r²SCAN predicts that a Mg substitutional on Zr neighboring a Si substitutional on Zr in monoclinic ZrO₂ (#14) (charge -2, C1 symmetry, local vibrational mode: the highest of 3) (remark: its lab check passed, but had no case like this; the structure may be metastable in r2SCAN) has a harmonic vibrational frequency shift on substituting ³⁰Si for the defect's ²⁸Si of -10.6 cm⁻¹ and a ¹⁶O → ¹⁸O isotope shift of the harmonic frequency for an O atom 1.64 Å from the defect Si atom of -17.9 cm⁻¹.
PBEsol on r2SCAN geometries gives Mg on Hf's site (2.9 Å into the monoclinic HfO2(001) from the electrode's outer plane; nearest its centre are Mg at 0.0 Å, O at 1.9 Å and O at 2.0 Å) in a stack of monoclinic HfO₂(001) sandwiched between Ti₃AlC(001) electrodes (remark: atoms' shifts narrowly missed their lab check; one small model of the interface; the stack's own moments are left out) an initial-state shift in the 4f binding energy of one hafnium atom caused by the defect centered 3.3 Å away of -0.20 eV, an initial-state shift in the 2p binding energy of one titanium atom caused by the defect centered 3.3 Å away of 0.14 eV, an initial-state Hf 4f core-electron binding energy shift (ΔCEBE) induced by the defect on one atom lying 3.5 Å from its centre, the lower in value of 2 classes at that radius of -0.30 eV, a defect-induced Hf 4f core-level binding energy shift (initial-state approximation, single atom at 3.5 Å from the defect centre, higher-valued of 2 groups there) of -0.06 eV, an initial-state shift in the 2p binding energy of one aluminum atom caused by the defect centered 3.5 Å away of -0.04 eV and an initial-state shift in the 1s binding energy of one oxygen atom caused by the defect centered 3.5 Å away of -0.11 eV.
PBEsol on HSE06 geometries predicts that a Mn substitutional on Al in sapphire (Al₂O₃) (charge +1, spin 3/2, about C3 symmetry, nucleus: Al with 6 O at 1.85 to 1.96 Å, 3.28 Å from the atom with the most spin, mean of 3 alike) has a N↑ − N↓ in the atom's Voronoi cell of 0.004 electrons.
r2SCAN+rVV10 predicts that a 6-layer stack of BN in Ab Bc Ca Ab Ca Bc stacking (sites lettered from the bottom, anions in capitals) (remark: not checked against measurements) has an interlayer binding energy per interface of 21.70 meV/Å².
HISS predicts that an Al substitutional on Hf neighboring an Al substitutional on Hf in baddeleyite-type HfO₂ (net spin 1 μB at charge -1 and 0 μB at charge -2, in a metastable form at charge -1) (remark: one charge is never the lowest (negative U); this method missed its lab check) has a trap level E_t − E_v (1-/2-) of 1.56 eV and a trap depth E_c − E_t (1-/2-) of 5.01 eV.
r2SCAN+rVV10 predicts that calcium-doped ZrO₂ in the polar Pca2_1 phase, Ca on 6.25% of cation sites with compensating V_O on 3.12% of O sites (clamped to the polar phase's (001) plane at +2% biaxial strain, in its own lowest orientation, one quasi-random Zr30Ca2O62 cell) (remark: not checked against measurements) has a pseudocubic short-axis length of 5.032 angstrom, an intermediate pseudo-cubic cell parameter of 5.193 angstrom and a longest pseudocubic lattice parameter of 5.325 angstrom.
LAK on r2SCAN geometries gives an In atom (neighbours O at 2.06, 2.11, 2.19 and 2.28 Å; H at 1.80 Å; nearest metal Ga at 3.23 Å; 1.8 Å from the defect) at an O vacancy holding one H (charge 0; as H on metal; the missing O was bonded to 4 In; nearest metals In at 2.2 Å, In at 2.3 Å, In at 2.6 Å, In at 2.7 Å and Ga at 3.6 Å) in InGaZnO₄ (amorphous, low density, 5.53 g/cm³) (remark: a learned potential made the glass; this form is never the stable one in HSE06) a s-channel spin population in the atom's projector augmented-wave sphere of 0.010 electrons, an on-site p spin magnetisation within the PAW radius of 0.011 electrons and a d spin density integrated over the atom's PAW sphere of 0.001 electrons.
harmonic transition-state theory on rev-vdW-DF2 gives the reaction N2O* → N2* + O* on Mo(110) precovered with 2.7 CH2CHCH2 per nm² (1.12 nm² cell) (remark: this method missed its lab check on clean surfaces' barriers; an adsorbed state may be short-lived; it may split as it lands) a 200 °C forward rate constant, log10(k/s⁻¹) of 12.8, a 300 °C forward rate constant, log10(k/s⁻¹) of 12.8 and a 400 °C forward rate constant, log10(k/s⁻¹) of 12.8.
rev-vdW-DF2 gives the reaction Ni(iPr-amd)2* → Ni(iPr-amd)* + iPr-amd* on Ni/Si-terminated NiSi(111) precovered with 1.3 N(CH3)2 per nm² (1.54 nm² cell, iPr-amd: N,N'-diisopropylacetamidinate) (remark: the surface itself rearranges; the layer rearranges into a higher form than its reference, and a lower one may exist; DFT didn't follow the whole path) a Ni–N distance in the transition state, breaking bond of 3.23 angstrom, a magnitude of the TS imaginary frequency with the slab atoms held fixed of 77 cm⁻¹, a Bader charge on the adsorbate in the transition state (net) of -1.64 e and a zero-point energy correction to the forward activation energy of 0.05 eV.
PBE0-D3(BJ)//ωB97X-D3(BJ) gives the gas-phase abstraction reaction of TaBr₅ with GeH₃ to give TaBr₄ and GeH₃Br (remark: the same calculation in ωB97M-V missed its lab check on transition metals' reaction enthalpies; strong spin-orbit coupling is left out) a molar reaction enthalpy Δ_rH at T = 298 K of -76.7 kJ mol⁻¹.
optB86b-vdW on r2SCAN geometries gives Li on Nb's site in Nb4N3 (I4/mmm) (the lowest of the inequivalent sites, rich limits set by the pure elements or spontaneous vacancies, ignoring other compounds) (remark: not checked against measurements) a defect formation energy of dissolved Li, Nb-rich chemical potentials, bulk Li reference of 0.26 eV and a defect formation energy of dissolved Li, N-rich chemical potentials, bulk Li reference of -1.76 eV.
HSE06 predicts that a Ba substitutional on Bi in rhombohedral Bi₂Se₃ (remark: spin-orbit coupling matters here, and is left out; a charge may not be stable; this method missed its lab check) has a trap level E_t − E_v (1+/1-) of 0.08 eV and a trap depth E_c − E_t (1+/1-) of 0.76 eV.
r²SCAN gives interstitial H near the interface of SiO2 on relaxed Si0.75Ge0.25(001) (0.2 Å into the Si0.75Ge0.25 from interface 1, bonded to 2 Si at charge +1, bonded to 1 Si at charge -1, Fermi level at the VBM of Si0.75Ge0.25, against H2 molecules) (remark: one site in one model; its depth differs with its charge; not checked against measurements) an E_f (q = -1) of 1.69 eV.
HSE06//r2SCAN+rVV10 gives one zinc atom adsorbed on the bare (0001) face of β-phase Si₃N₄ (remark: the same calculation in r2SCAN+rVV10 missed its lab check on barriers; the adatom is metastable, as it's lower once it enters or rearranges the surface; it may sink or react before it hops; it lies within the top layers, so is no ordinary adatom; assumes that the spin changes freely along the path; the surface is metastable, as it has a lower form) a minimum activation energy for surface diffusion by hopping of 1.545 eV.
PBEsol on r2SCAN+rVV10 geometries gives a PbZr₀.₅Ti₀.₅O₃(001) thin-film capacitor (polar tetragonal P4mm phase) with Rh-terminated RhAl(001) electrodes at zero bias (short circuit) (16 cation planes thick, ending in (Zr,Ti)O2 below and PbO above, ordered alloy, CsCl-type RhAl strained to fit the film, abrupt single-domain model, polarized away from the top interface) (remark: not checked against measurements; the electrode is strained by up to 5.2%; a band edge is near the Fermi level in r2SCAN+rVV10, so carriers may spill into the film) an out-of-plane electric field in the film (negative when opposite to the polarization) of -4.8 MV/cm.
HSE06 gives a Be substitutional on Si neighboring a Cl substitutional on C in 4H-SiC (on the hexagonal site of C and the quasi-cubic site of Si, net spin 1 μB at charge 0 and 0 μB at charge -1) (remark: depends on the cell's size) a trap level E_t − E_v (0/1-) of 2.85 eV and a trap depth E_c − E_t (0/1-) of 0.29 eV.